Computed values

| Formula | Symmetry | System | Functional | Remark | Result |
|---|---|---|---|---|---|
| HfO₄Sn | Cmmm | (010) facet, slab thickness = 13.8 Å | DFT-HSE06 | - | electron affinity (EA) 5.20 eV |
| ordered Hf₀.₅Ti₀.₅N | P4/mmm | (110) facet, slab thickness = 8.7 Å | DFT (LDA) | - | specific surface energy 1.79 J m-2 |
| Br₂CsI₂Rb₃ | I4mm | - | DFT-PBEsol | - | E_form -1.73 eV per atom |
| vacancy-ordered double perovskite Br₆Cs₂Pt | Fm-3m | (110) facet, slab thickness = 3.8 Å | DFT-r2SCAN | - | IP 6.52 eV |
| C₃Ta₂Ti | Immm | - | PET-OMAD-S (machine-learned potential) | - | atomic volume 10.6 Å^3/atom |
| MoSe₇TeW₃ | Cm | Mo(Se)⁰ (site 3 of 7), 24-atom supercell, referenced to the pure elements | DFT-PBE | doubtful: it includes the strain energy of another functional's geometry | ΔE_f 4.92 eV |
| Cu₄ScY₃ | Im-3m | - | DFT-PBEsol | - | E_form -0.21 eV per atom |
| As₂CdSi | R3m | (11-20) facet, slab thickness = 8.3 Å | DFT-PBE | - | specific surface energy 0.20 J m-2 |
| ordered Na₀.₇₅Li₁.₂₅Se | P-43m | - | r2SCAN+D3(BJ) | - | harmonic average of the effective mass of holes over crystal directions 0.749 m0; arithmetic mean of the Voigt and Reuss shear moduli 15.73 GPa; aggregate Young's modulus Y (VRH) 40.73 GPa; highest phonon frequency at q = 0 for the cell used in the calculation 385.7 cm^-1; ν_H 0.294; polycrystalline longitudinal sound velocity 4.373 km/s |
| O₄SeV | P2₁/c | v(Se)⁰, calculated in a cell of 48 atoms | optB88-vdW | - | net μ_spin per cell 4 Bohr magnetons; max. atomic spin moment m_s 0.907 Bohr magnetons |
| BiIn₂Sb | P2₁/m | (010) facet, slab thickness = 9.7 Å | DFT-PBE | - | E_vac − E_F 4.02 eV |
| Br₂ClCsSr | Pm | - | PET-MAD-S 1.6 (machine-learned potential) | - | compression modulus 17 GPa |
| Al₅GaN₆ | Cm | C(N) (site 2 of 6), site fraction 1/18 | DFT-PBE | - | net μ_spin per cell 1 Bohr magnetons; max. atomic spin moment m_s 0.317 Bohr magnetons |
| cubic AlP | - | (110) facet, slab thickness = 11.6 Å | DFT-PBE | - | IP 5.73 eV |
| MgCoNi2C | P4/mmm | - | DFT-PBEsol | - | atomic volume 10.6 Å^3/atom |
| Bi₃Sr | Pm-3m | (111) facet, slab thickness = 14.4 Å | vdW-DF-cx | - | D(E) averaged from about 0.2 eV below to about 0.2 eV above E_F 0.617 states/eV per atom |
| Ta3TiC4 | Pm-3m | neutral Ti-on-Ta antisite, 32-atom cell | BLYP | doubtful | D(E) averaged from about 0.4 eV below to about 0.4 eV above E_F 0.324 states/eV per atom |
| FeSbO4 | F222 | neutral O vacancy (next to 2 Fe and 1 Sb), 36-atom cell, from the pure elements | DFT-r2SCAN | - | ΔE_f 3.43 eV |
| ordered Al₀.₅Ga₀.₅Te | - | isolated sheet | PBE0@PBE | - | calculated E_g 2.64 eV |
| S₂Ti | P-3m1 | isolated sheet, thickness 1 layer | r2SCAN+rVV10 | - | IP 6.08 eV |
| BInP₂ | R3m | - | WC | - | E_form 0.13 eV per atom |
| Fe₂Si | P-3m1 | (10-10) facet, slab thickness = 13.5 Å | DFT-PBEsol | - | calculated E_g 0.00 eV |
| KO₂Y | R-3m | - | DFT-PBEsol | - | total (electronic + ionic) dielectric constant 14.1 |
| ordered W₀.₅Mo₀.₅Se₂ | P-6m2 | Cl(Se) (next to 3 Mo), -1.6% biaxial strain in the (0001) plane, 1/16 doping | PBE+D3(BJ) | - | unit cell dimension a 3.227 angstrom; c lattice constant 12.80 angstrom; ⟨d_NN⟩ (dopant site, 3-fold coordination) 2.486 angstrom; change in average atomic volume -0.270 % |